crystal, space group, case, method, remark, result
nickel monosilicide (NiSi), "Pnma, No. 62", "MnP structure with b < a < c, sheared on the (001) plane in the [010] direction, remaining stresses relaxed to zero", r2SCAN, "not checked against measurements; not well converged with the k-mesh, so an early peak may not be real", engineering shear strain at peak shear stress 9.9 %
SiO2 on Si0.75Ge0.25(001) strained to Si, -, "Si dangling bond (backed by two Si and one Ge, a model of the Pb1 centre) near the interface, 1.0 Å into the Si0.75Ge0.25 from interface 1, total charge 0, reaction: Si-H + HF → Si-F + H2", r2SCAN, one path at one site in one model; the reactants have a lower arrangement; the products have a lower arrangement; not checked against measurements, total-energy change from initial to final state 0.02 eV
silicon (001)-2x1 passivated with chlorine except at the sites involved, -, "reaction Br* + H* → HBr(g) (recombinative desorption) at the two atoms of one dimer (Si-Br and Si-H), A_cell = 2.36 nm²", RPBE//r2SCAN+rVV10, r2SCAN+rVV10 missed its lab check on barriers; the saddle may be that of another motion, "E_a 2.35 eV; reverse barrier from the adsorbed products 0.10 eV; overall activation energy (maximum energy increase from any state to any later state, including desorption) 2.39 eV"
dual cation-doped m-Hf0.5Zr0.5O2 (P21/c) with Al on 12.5% and Si on 6.25% of cation sites and charge-compensating vacancies on 3.12% of O sites, -, "relaxed lattice parameters and positions (zero stress), one Hf13Zr13Al4Si2O62 SQS, no configurational averaging", r2SCAN+rVV10, not checked against measurements, K_VRH 178 GPa; VRH shear modulus 78 GPa
VRh3, "Pm-3m, No. 221", "grain-boundary-free, perfectly rough surfaces (p = 0), orientationally averaged", PBEsol + a Boltzmann size-effect model, not checked against measurements; its bulk resistivity comes from a calculation that missed its lab check, electrical resistivity at T = 295 K for a square cross-section interconnect line with 5 nm width 28.1 μΩ cm; electrical resistivity at T = 295 K for a square cross-section interconnect line with 10 nm width 19.1 μΩ cm; electrical resistivity at T = 295 K for a square cross-section interconnect line with 20 nm width 14.5 μΩ cm; electrical resistivity at T = 295 K for a square cross-section interconnect line with 50 nm width 11.8 μΩ cm
3C-silicon carbide, "F-43m, No. 216", "Si monovacancy (VSi), 3C polytype, charge -1, spin 3/2, about Td symmetry, nucleus: C with 3 Si at 1.83 Å, with the most spin, mean of 4 alike", HSE06, -, "carbon-13 contact hyperfine coupling 46.5 MHz; dipolar part of the ¹³C hyperfine interaction, (A∥ − A_iso)/2 17.4 MHz; site spin magnetisation (Voronoi-cell integration) 0.603 electrons; atomic s spin population ρ_s (PAW sphere) 0.030 electrons; p contribution to the site's PAW-sphere spin magnetisation 0.301 electrons"
O-site N in amorphous In-Zn mixed oxide ([In]:[Zn] = 2:1), -, "O site, host d(O–In) = 2.11, 2.14, 2.16 Å and d(O–Zn) = 2.39 Å, E_F = E_CBM, μ = ½E(N2) and ½E(O2)", HISS, "a learned potential made the glass; not checked against measurements, and a related check on crystals missed; one site in one model", charged-state formation energy (q = +1) 5.72 eV; charged-state formation energy (q = -1) 4.81 eV
reaction Ti(CH3NCH2)* → Ti* + CH3NCH2* on Si-terminated C54-TiSi2(111), -, -, optB88-vdW//rev-vdW-DF2, the same calculation in rev-vdW-DF2 missed its lab check; the saddle has no imaginary mode on a rigid slab; an earlier saddle may be higher, forward activation barrier from the adsorbed reactant 0.86 eV
β-Si3N4(0001) with 6.0 OH/nm² and 6.0 NH/nm², -, "reaction N-H* + Hf(NMe2)4 → N-Hf(NMe2)3* + HNMe2 (Hf(NMe2)4 = tetrakis(dimethylamido)hafnium), surface cell area 1.50 nm², p = 10 Pa", transition-state theory on optB88-vdW//r2SCAN+rVV10, "r2SCAN+rVV10 missed its lab check on sticking probabilities; an upper limit; from a constrained structure, not a true saddle; other bonds change too; the final products' energy is unknown; the product isn't quite the equation's; the slab has a lower form; with estimated vibrations", "log10 of the net turnover frequency in s⁻¹ at 150 °C, neglecting competing reactions 2.2; log10 of the net turnover frequency in s⁻¹ at 250 °C, neglecting competing reactions 1.3; log10 of the net turnover frequency in s⁻¹ at 350 °C, neglecting competing reactions 0.6; log10 of the net turnover frequency in s⁻¹ at 450 °C, neglecting competing reactions 0.2"
amorphous In-Ga-Zn oxide (In:Ga:Zn = 3:1:2), -, "O atom (bonded to 3 In and 1 Zn; 2.73 Å from the defect) at interstitial H (charge -1; as H on metal; nearest metals Zn at 1.6 Å, In at 2.1 Å, Zn at 2.6 Å, Zn at 2.7 Å and Zn at 3.1 Å)", LAK on r2SCAN geometries, "such values missed their lab check; a learned potential made the glass; usually not the lowest form at this charge; the sign means little, as η is near 1", ¹⁷O NMR quadrupolar coupling parameter C_Q -1.43 MHz
Cl atom elimination from TaHCl2 upon gas-phase electron capture to leave the TaHCl⁻ anion, -, -, ωB97M-V//ωB97X-D3(BJ), not checked against measurements; a ground state's spin is unsure, thermodynamic threshold energy at 0 K 3.82 eV
α-quartz silica, "P3221, No. 154", "silicon–oxygen divacancy (VSi–VO), charge -1, spin 1/2, about C1 symmetry, nucleus: O with 1 Si at 1.60 Å, 2.43 Å from the atom with the most spin", HSE06, -, principal component of A(¹⁷O) with the smallest absolute value -5.71 MHz; ¹⁷O A-tensor eigenvalue of intermediate magnitude -7.34 MHz; largest-magnitude principal value of the ¹⁷O hyperfine tensor -225 MHz; core contribution to the ¹⁷O Fermi contact term 61.2 MHz
amorphous In-Ga-Zn-O (In:Ga:Zn = 3:2:1), -, "O atom (of a hydroxyl; neighbours Ga at 1.89 Å (which has 3 O), In at 2.13 Å (6 O); H at 1.008 Å; 1.01 Å from the defect) at an O vacancy holding two H (charge +2; as one H on metal and a hydroxyl; the missing O was bonded to 2 In, 1 Ga and 1 Zn; nearest metals Ga at 1.9 Å, Zn at 2.4 Å, In at 2.7 Å, In at 3.0 Å and In at 3.7 Å)", LAK ΔSCF on r2SCAN geometries, "a learned potential made the glass; without the cell's charged background, about 0.2 eV higher per unit of positive charge", "O 1s chemical shift in binding energy, referenced to the average of all O sites in the defect-free film 1.70 eV"
electron-induced loss of a singly charged bromine cation from gas-phase SbOBr leaving neutral SbO and 2 free electrons, -, -, CCSD(T)//ωB97X-D3(BJ), not checked against measurements, thermodynamic threshold energy at 0 K 14.48 eV
Pbca-phase HfO2:Si (Si on 3.12% of cation sites) containing uncompensated vacancies on 3.12% of O sites, -, "relaxed lattice parameters and positions (zero stress), one Hf31SiO62 SQS, no configurational averaging", HSE06 on r2SCAN+rVV10 geometries, not checked against measurements, "energy of the highest filled state with respect to the polar Pca2_1 phase's, with the anions as the alignment reference -0.48 eV; conduction band edge relative to that of the polar Pca21 phase, with levels aligned at the anions -0.19 eV"
p-OSG (SiCOH) with 2 CH3 per 3 Si (cell composition Si27C18O45H54), -, "reaction Si-CH3 + H2 → Si-H + CH4 of one molecule with one Si-CH3 bond, single typical site: bond length 1.84 Å, Si under attack with 3 O and 1 C neighbors, departing C with 3 H and 1 Si neighbors and angles to the bond of 111°, 111° and 112°", r2SCAN+rVV10, the glass is a bond-switching model; other bonds change too, ZPE correction to the barrier measured from the separated reactants (free gas and empty glass) 0.13 eV